Computed values

## NaSrCu2Sb2 (space group P-3m1)
r2SCAN+rVV10 results
ρ: 5.38 g cm⁻³
N(E_F): 0.244 per eV per atom